First-principles data

- Sr/Zr co-substituted wurtzite GaN with cation-site fractions of 12.5% Sr and 12.5% Zr, fully relaxed, single Ga36Sr6Zr6N48 SQS: r²SCAN+rVV10 mean atomic charge of Ga from Bader analysis 1.63 e, mean atomic charge of Zr from Bader analysis 2.28 e, mean atomic charge of Sr from Bader analysis 1.44 e, mean atomic charge of N from Bader analysis -1.69 e
- baddeleyite (ZrO2), vacancy–Si complex (V_{O}–Si_{Zr}), lowest-energy configuration for each charge state: DFT-HSE06 (remark: not checked against measurements) relaxation volume ΔV_rel of the -1 charge state, Fermi energy at the valence band edge 2.6 Å3, relaxation volume (charge state -1, electron reservoir at the CBM) 3.2 Å3
- (100) HfF4, ligand transfer F* + TiCl4 → Cl* + TiFCl3, which hands Cl to a top Hf atom (originally bonded to 6 F), 1.52 nm² supercell: transition-state theory on r²SCAN+rVV10 (remark: this method missed its lab check on barriers; a higher saddle may lie on the way; a lower path may exist; the products lie above the transition state; the saddle may be that of another motion) log10(rate/s⁻¹) per free site, from the gas at 1 Torr and 350 °C 4.3, log10 of the first-order rate constant in s⁻¹ for reaction of the adsorbed reactant at 150 °C 7.8, log10 of the first-order rate constant in s⁻¹ for reaction of the adsorbed reactant at 250 °C 8.8, log10 of the first-order rate constant in s⁻¹ for reaction of the adsorbed reactant at 350 °C 9.4
- α-quartz SiO2(0001) with a silanol number of 9.7 OH/nm² (all geminal), etch step (*O)2SiF2 + H2S(g) → (*O)SiF2(SH) + *OH (H2S breaking the Si-O back bond), cell area 1.44 nm²: r²SCAN+rVV10 (remark: charges from the smooth valence density) transition-state Bader charge q of the reacting oxygen atom -1.52 e, transition-state Bader charge q of the reacting silicon atom 3.17 e, transition-state Bader charge q of the reacting sulfur atom -0.41 e, transition-state Bader charge q of the reacting hydrogen atom 0.41 e
- electron-impact ion-pair formation from gas-phase SbF2Cl giving SbF2⁺ and Cl⁻: PBE0-D3(BJ)//ωB97X-D3(BJ) (remark: not checked against measurements) thermodynamic threshold energy at 0 K 8.79 eV
- a Ge dangling bond (backed by three Ge) with added H near the interface of Al2O3 on Ge(001), 0.5 Å into the Ge from interface 2, the lower (001) face of Ge against Al2O3: DFT-HSE06 (remark: one site in one model; shallow levels aren't counted; a lower structure may be missing) stable charge q for EV ≤ EF ≤ EC of Ge 0.00 e
- bare TiN(100), MoCl5 adsorbed on a full inhibitor layer of butanethiol (bound by BuSH → C4H9S* + ½ H2; 5.6 per nm²), less one molecule per cell,, 1.78 nm² cell: transition-state theory on rev-vdW-DF2//r²SCAN+rVV10 (remark: not checked against measurements; the adsorbed precursor is ionized, so this holds only at about one per cell; the reference layer relaxed to a lower form; with estimated vibrations) Arrhenius Ea for molecular desorption at 400 °C 0.76 eV, log10 of the molecular desorption rate constant in s⁻¹ at 250 °C 9.5, log10 of the molecular desorption rate constant in s⁻¹ at 400 °C 11.1, log10 of the molecular desorption rate constant in s⁻¹ at 550 °C 12.2
- the reaction CHC(CH)O* → CHC(C)O* + H* on Ru(10-15): optB88-vdW//rev-vdW-DF2 (remark: not checked against measurements) reaction energy with each species adsorbed separately -0.17 eV